DFT results

bare (10-10) face of GaN with +3.0% strain parallel to the surface, neutral In atom on Ga's site, 1.40 nm² cell
functional: HSE06-D3(BJ)//r²SCAN+rVV10
remark: r2SCAN+rVV10 missed its lab check
segregation energy from the sixth atomic layer to the top atomic layer, negative if favourable: -0.11 eV
segregation energy from the 6th to the 2nd atomic layer, negative if favorable: 0.02 eV
segregation energy from the 6th to the 3rd atomic layer, negative if favorable: -0.12 eV
E_seg, 6th → 4th layer (negative if favorable): -0.01 eV

substrate-free Hf0.5Zr0.5O2 film with a thickness of 6 cation layers, cut parallel to the (010) plane of the polar Pca21 crystal, polar axis c, Hf and Zr in alternate planes, bare
functional: HSE06 on r²SCAN+rVV10 geometries
remark: not checked against measurements; the k-mesh can miss a band edge
ionization energy averaged over both surfaces: 8.11 eV
EA (average of both surfaces): 2.86 eV
calculated bandgap (counting any surface states): 5.25 eV

glassy In2O3, In atom (bonded to 5 O; to 6 O without the defect; 4.00 Å from the defect) at interstitial H (charge -1; as a hydroxyl; nearest metals In at 2.6 Å, In at 2.7 Å, In at 2.7 Å, In at 2.8 Å and In at 2.9 Å)
functional: r2SCAN
remark: such values missed their lab check, which had only other elements; a learned potential made the glass; it may ionize in a larger cell; metals trap two of the electrons, and in HSE06 such forms are almost never as stable as charge +1
¹¹⁵In NMR quadrupolar coupling parameter C_Q: 117 MHz
EFG asymmetry parameter η: 0.42

amorphous InGaO_x (In/Ga = 1/5), Ga atom (bonded to 6 O; 3.63 Å from the defect) at an O vacancy (charge 0; the missing O was bonded to 1 In and 3 Ga; nearest metals Ga at 1.3 Å, In at 2.2 Å, Ga at 2.4 Å, Ga at 3.0 Å and In at 3.5 Å)
functional: r2SCAN
remark: such values missed their lab check; a learned potential made the glass
⁷¹Ga quadrupole coupling constant (C_Q): -10.6 MHz
EFG asymmetry parameter η: 0.70

substrate-free HfO2 film with a thickness of 8 cation layers, cut parallel to the (111) plane of the polar Pca21 crystal, polar axis c, with 4 × (O replaced by 2 F) on each face per 45 Å² cell
functional: r²SCAN+rVV10
remark: not checked against measurements
mean QTAIM charge of the cations in cation plane 7 from the surface at the positive end of the polarization: 2.68 e
mean QTAIM charge of the cations in cation plane 8 from the surface at the positive end of the polarization: 2.74 e

amorphous Al2O3 with 7.2 OH per nm², 1,2,4-triazole adsorbed, 1.11 nm² cell
functional: transition-state theory on rev-vdW-DF2//r²SCAN+rVV10
remark: not checked against measurements; includes a surface proton's move; one patch of a glass that a learned potential made; the slab has a lower form
Arrhenius E_a for molecular desorption at 250 °C: 1.34 eV
lg(k_des/s⁻¹), molecular desorption, T = 150 °C: 1.9
lg(k_des/s⁻¹), molecular desorption, T = 250 °C: 5.0
lg(k_des/s⁻¹), molecular desorption, T = 350 °C: 7.0
lg(k_des/s⁻¹), molecular desorption, T = 450 °C: 8.5

rutile-phase TiO2 with 1 substitutional Ge on the Ti sublattice per 8-formula-unit supercell, (110) film clamped to the lattice of SnO2, space group P1, the ideal rutile cell's axes a ≤ b
functional: PBEsol on r²SCAN+rVV10 geometries
remark: not checked against measurements; for one orientation of the dopants
average oxygen Born charge along a: -2.72 e
average Born effective charge of O along the b axis: -2.74 e
average Born effective charge of O along the c axis: -3.01 e

Ta (space group Im-3m, cubic), diffusion of the Au_Ta-V_Ta complex, path: the lowest for long-range travel
functional: RPBE
diffusion energy barrier: 1.17 eV

bare Cu(111) versus amorphous SiO2 with 4.1 F per nm², initial uptake of HfCl4 with no inhibitor, precursor at 10 Pa
functional: transition-state theory on rev-vdW-DF2//r²SCAN+rVV10 (no better than guessing on published processes)
remark: this method missed its lab check on sticking probabilities; first steps on ideal surfaces, not a film's selectivity; one patch of a glass that a learned potential made; the limits are for a further step that takes 1 s or no time; the slab has a lower form; this approach missed its lab check on selectivity
lower limit of log10 of the uptake rate on Cu(111) over that on fluorinated SiO2 (150 °C): 2.8
lower limit of log10 of the uptake rate on Cu(111) over that on fluorinated SiO2 (250 °C): 0.0
lower limit of log10 of the uptake rate on Cu(111) over that on fluorinated SiO2 (350 °C): -1.9
upper limit of log10 of the uptake rate on Cu(111) over that on fluorinated SiO2 (150 °C): 13.8
upper limit of log10 of the uptake rate on Cu(111) over that on fluorinated SiO2 (250 °C): 13.7
upper limit of log10 of the uptake rate on Cu(111) over that on fluorinated SiO2 (350 °C): 14.2

RuCp2 adsorbed on Si0.5Ge0.5(100)-(2×1), with one Cl on each dimer atom, coverage 0.82 per nm², intact
functional: r²SCAN+rVV10
remark: not checked against measurements; the gap nearly closes, so it's sensitive to the cell and method; one random arrangement of the alloy
E_ads (negative for stable adsorption): -0.57 eV

NiSi (space group Pnma), free-standing 0.83 nm thick (010) film, 5 atomic layers
functional: RPBE on rescaled r²SCAN geometries
g(E_F), electronic density of states per atom at the Fermi level: 0.395 states/(eV atom)

a-InGaZnO4 (cooling rate 3 K/ps), O atom (bonded to 2 In and 1 Ga; 2.89 Å from the defect) at an O vacancy (charge +2; the missing O was bonded to 2 In, 1 Ga and 1 Zn; nearest metals In at 2.4 Å, In at 2.5 Å, Zn at 2.5 Å, Ga at 2.9 Å and Ga at 3.4 Å)
functional: LAK on r²SCAN geometries
remark: such values missed their lab check; a learned potential made the glass
C_Q (e²qQ/h) of ¹⁷O: 5.25 MHz

gas-phase dissociative electron attachment e⁻ + Ru(CO)4(NMe3) → Ru(CO)3(NMe3)⁻ + CO
functional: r²SCAN-D4//ωB97X-D3(BJ)
remark: not checked against measurements
E_th (thermochemical, 0 K): 0.47 eV

amorphous SiO2 with 4.1 OH/nm², reaction O-H* + Mo(PhEt)2 → O-Mo(PhEt)(PhEt·H)* (Mo(PhEt)2 = bis(ethylbenzene)molybdenum) at a full inhibitor layer of bis(dimethylamino)dimethylsilane (bound by SiMe2(NMe2)2 + H* → SiC4H12N* + C2H7N; 2.1 per nm²), less one molecule per cell,, 1.45 nm² cell, gas at 10 Pa
functional: transition-state theory on rev-vdW-DF2//r²SCAN+rVV10
remark: not checked against measurements; a lower path may exist; a spectator ligand has slipped on or left its metal; an unconfirmed saddle; one patch of a glass that a learned potential made; the reference layer relaxed to a lower form; the slab has a lower form; with estimated vibrations
Arrhenius activation energy E_a with the adsorbed state as initial state, T = 250 °C: 2.62 eV
common logarithm of the forward reaction rate coefficient (per second, from the adsorbed state) at 250 °C: -12.5
base-10 logarithm of the reverse rate coefficient in s⁻¹ at 250 °C: -2.6
log10 of the reaction probability per impingement at T = 250 °C: -23.8

BN monolayer on a polar CuBiP2Se6 monolayer, √7×√7 on 1×1 cells, rotated by 19°, the polar layer strained to fit, the polar layer's dipole away from BN, which lies on its side without the Cu
functional: HSE06 on r²SCAN+rVV10 geometries
remark: not checked against measurements
valence band maximum relative to the vacuum above (at 0.50 of the way from Γ to M in the supercell's folded zone): -6.207 eV
layer 1 character of the valence-band maximum (bottom layer = 1): 99 %
layer 2 character of the valence-band maximum (bottom layer = 1): 1 %
CBM at Γ of the folded supercell Brillouin zone, referenced to the top vacuum level: -4.014 eV
CBM weight on layer 1 from the bottom: 100 %
CBM weight on layer 2 from the bottom: 0.00 %

polar Pca2₁ phase of Hf0.5Zr0.5O2 with 6.25 cat.% Gd and compensating vacancies on 1.56% of O sites, (001) film at -3% biaxial strain, one quasi-random Hf15Zr15Gd2O63 cell
functional: r2SCAN
remark: not checked against measurements
mean static dielectric constant at fixed strain: 22.0
out-of-plane static dielectric constant at fixed strain: 25.3
orientationally averaged ε_∞: 4.84
static dielectric tensor component ε_11 at fixed strain, with 1 along the long axis a: 18.7
clamped static relative permittivity along b: 22.0
static k value along the polar c axis at fixed strain: 25.3

AuAl2 (space group Fm-3m, cubic), aluminum-on-gold-site plus gold monovacancy pair
functional: r2SCAN
remark: not checked against measurements
activation volume for migration: 4.1 Å^3
Vineyard attempt frequency: 5.7 THz
magnitude of the imaginary frequency at the saddle point: 2.3 THz

the gas-phase dissociative ionization e⁻ + Ni(CO)2(PMe3) → Ni(CO)2⁺ + PMe3 + 2 e⁻
functional: r²SCAN-D4//ωB97X-D3(BJ)
remark: not checked against measurements; the double hybrid and the other functionals disagree
E_th (thermochemical, 0 K): 10.08 eV

Si (space group Fd-3m), extrinsic stacking fault on (111), repeated every 50 Å
functional: HSE06 on r²SCAN geometries
calculated band gap of the unfaulted crystal: 1.139 eV

gas-phase dissociation Sn(OH)(OiPr) → Sn(OH) + OiPr
functional: CCSD(T)//ωB97X-D3(BJ)
remark: not checked against measurements
bond strength (BDE, 0 K): 3.72 eV

amorphous 4:1:1 indium-gallium-zinc oxide, Zn atom (bonded to 5 O at 1.94 to 2.28 Å), defect-free, quenched sample 1
functional: r²SCAN with semicore states
remark: such values missed their lab check; a learned potential made the glass
C_Q(⁶⁷Zn): -33.8 MHz

hexagonal InN, vacancy on the N sublattice, charge +3, no free-carrier scattering, 1e20 defects/cm³
functional: r²SCAN + T-matrix and Boltzmann transport
remark: this method missed its lab check on dopants that give free carriers; the defect's scattering is probably a little low; a lower structure may have been missed; this charge state may not be the stable one
in-plane (⊥ c) lattice thermal conductivity at 300 K: 38.7 W/mK
lattice thermal conductivity along the c axis at 300 K: 41.7 W/mK

Cu (space group Fm-3m, cubic), Ru substitutional
functional: PBEsol on r²SCAN geometries
remark: not checked against measurements
Ru defect formation energy (reference: elemental bulk Ru): 1.09 eV

Ir(111) with one fcc-bound O atom per four top-layer Ir atoms (2×2 periodicity), C atom (bonded to N and 2 C; C-N 1.35 Å, C-C 1.39 to 1.41 Å) of intact adsorbed benzotriazole, coverage 0.98 per nm²
functional: r²SCAN ΔSCF on r²SCAN+rVV10 geometries
remark: not checked against measurements
core-level C 1s binding-energy shift (relative to C bonded to N and 2 C in gaseous benzotriazole, 1.36, 1.39 and 1.41 Å from its heavy neighbours, after adding the adsorbate-free surface's work function): -0.29 eV
initial-state part of the C 1s shift (relative to C bonded to N and 2 C in gaseous benzotriazole, 1.36, 1.39 and 1.41 Å from its heavy neighbours, after adding the adsorbate-free surface's work function): 1.53 eV
final-state (screening) part of the C 1s shift (relative to C bonded to N and 2 C in gaseous benzotriazole, 1.36, 1.39 and 1.41 Å from its heavy neighbours, after adding the adsorbate-free surface's work function): -1.82 eV

transition state 3 of the In(OH)F(H2O)-NHIn(OH)2(H2O) + HF2⁻ reaction in water (In–N scission pathway, cluster model of InN), 3 further explicit waters, etchant at 1 mol/L, a path on which the metal first binds the new group; at this point: In-N breaks
functional: B3LYP-D4/C-PCM
In–N distance to the leaving group: 3.068 Å
imag. freq. (abs. value): 113 cm⁻¹

first-order saddle point along the gas-phase silylation pathway from Si(OCH3)4 + Si2H6 to CH3OSi(OCH3)(SiH3)OCH3 + SiH3OCH3, singlet path
functional: ωB97X-D3(BJ)
unsigned imaginary frequency ν_i: 150 cm⁻¹
interatomic distance of the additional Si···Si contact between the reactants: 2.90 Å
silicon–silicon Mayer bond order for the additional bond joining the two reactants: 0.15
overall charge on the first reactant's atoms by Hirshfeld (stockholder) partitioning: 0.17 e

gaseous Y(SMe)3, name: tris(methanethiolato)yttrium
functional: ωB97M-V without VV10//ωB97X-D3(BJ)
remark: not checked against measurements
mean static electronic polarizability volume α′: 21.9 Å^3

gas-phase reaction AlH2(iPr-amd) → AlH(iPr-amd) + H, iPr-amd: N,N'-diisopropylacetamidinate
functional: rev-vdW-DF2//PBE0-D3(BJ)
remark: not checked against measurements
reaction enthalpy at 298 K: 355.3 kJ mol⁻¹

polar Pca2₁ phase of Hf0.5Zr0.5O2 with 9.38 cat.% Ni and compensating vacancies on 4.69% of O sites, stress-free, one quasi-random Zr15Hf14Ni3O61 cell
functional: r2SCAN
mean static dielectric constant at fixed strain: 23.4
static dielectric tensor component ε_11 at fixed strain, with 1 along the long axis a: 19.8
clamped static relative permittivity along b: 24.3
static k value along the polar c axis at fixed strain: 26.2

Si–O bond cleavage in SiF3-OSiH3 (SiO2 cluster model) by HF with H3PO4 in aqueous solution, 3 further explicit waters, etchant at 1 mol/L, its parts already together, associative path
functional: ωB97M-V/C-PCM//B3LYP-D4
remark: this method missed its lab check; the change with temperature is unreliable
per-bond log10 TST rate (rate in s⁻¹) for 1 M preassociated etchant at T = 80 °C: 3.9
per-bond log10 TST rate (rate in s⁻¹) for 1 M preassociated etchant at T = 160 °C: 3.8

tetragonal rutile SnO2, C on the Sn site, neutral, C relaxed off the site, like an interstitial beside a vacancy, 1e20 defects/cm³, averaged over directions
functional: HSE06 (partly with r²SCAN force constants) + T-matrix and Boltzmann transport
remark: the same calculation in r2SCAN missed its lab check
thermal conductivity (lattice part, 200 K): 31.9 W/mK
thermal conductivity (lattice part, 400 K): 19.2 W/mK
thermal conductivity (lattice part, 600 K): 14.0 W/mK

an O vacancy with added H near the interface of amorphous HfO2 on amorphous InGa3Zn2O8, 1.4 Å into the amorphous InGa3Zn2O8 from interface 1
functional: TASK
remark: one site in one model; a metastable level in HSE06; the passivant doesn't stay bonded at the defect; includes a wider rearrangement of the stack; the same calculation in HSE06 missed its lab check
thermodynamic transition level ε(+2/+1) relative to the valence band maximum of amorphous InGa3Zn2O8: 1.64 eV